Simulation summary

Q: What does DFT-PBEsol give for the (10-11) surface of HfZr2 (space group P6/mmm) (10.0 Å film)?
A: The D(E) averaged from about 0.2 eV below to about 0.2 eV above EF is 1.421 states/eV per atom.

Task: estimate the HSE12s result for the (101) surface of ScTi4Rh5 (space group P4/mmm) (11.7 Å film).
Answer: D(E) averaged from about 0.2 eV below to about 0.2 eV above EF 0.357 states/eV per atom

Q: What does PET-MAD-S 1.6 (machine-learned potential) give for C(Ge) in ordered Sn0.125Ge0.125Si0.75 (space group Amm2, no. 38) (1 out of 4)?
A: The substitution energy E_sub is 1.98 eV.

Task: estimate the r2SCAN+SOC result for neutral V(C) (site 4 of 4) in Al2C4NbTi5 (space group P3m1, no. 156) (48-atom cell, μi = μi(pure element)) (remark: doubtful: it includes the strain energy of another functional's geometry).
Answer: defect formation enthalpy ΔHf 2.65 eV